Within DFT-r2SCAN, Hf on In's site next to interstitial O in bixbyite In2O3 (space group Ia-3) (in its lowest form at each charge) (remark: not checked against measurements) is found to have a relaxation volume (charge +1, Fermi level at the valence band top) of 6.4 Å³, a relaxation volume (charge +1, Fermi level at the conduction band bottom) of 11.8 Å³, a slope of the formation energy with tensile biaxial strain in the (001) plane (charge +1, Fermi level at the valence band top, minimum over orientations) of -90 meV/%, a slope of the formation energy with tensile biaxial strain in the (001) plane (charge +1, Fermi level at the valence band top, maximum over orientations) of -37 meV/%, a slope of the formation energy with tensile strain under uniaxial stress along [110] (charge +1, Fermi level at the valence band top, minimum over orientations) of -54 meV/% and a slope of the formation energy with tensile strain under uniaxial stress along [110] (charge +1, Fermi level at the valence band top, maximum over orientations) of -3 meV/%. A boron interstitial (Bᵢ) in palladium silicide (space group P-62m, #189) (other low-energy configuration (not the ground-state site), B next to 6 Pd and 2 Si, Si host atoms pushed off lattice sites, d = 1.06 Å to nearest ideal Si site) was studied in DFT-r2SCAN (remark: rough, from a coarse k-mesh), where its relaxation volume equals 7.5 Å³. Within DD-r²SCAN, a nitrogen–hydrogen defect pair (N_O–Hᵢ) in disilicon dinitride oxide (space group Cmc2₁, #36) (lowest-energy configuration for each charge state) (remark: not checked against measurements) is found to have a relaxation volume (charge +1, Fermi level at the valence band top) of -0.7 Å³ and a relaxation volume (charge +1, Fermi level at the conduction band bottom) of 9.4 Å³. A scandium–zirconium defect pair (ScAl–ZrAl) in aluminum nitride (lowest-energy configuration for each charge state) was studied in DD-r²SCAN (remark: not checked against measurements), where its relaxation volume (charge 0) equals 17.3 Å³, its slope of the formation energy with tensile biaxial strain in the (001) plane (charge 0) equals -399 meV/%, its slope of the formation energy with tensile strain under uniaxial stress along [100] (charge 0, minimum over orientations) equals -163 meV/% and its slope of the formation energy with tensile strain under uniaxial stress along [100] (charge 0, maximum over orientations) equals -117 meV/%.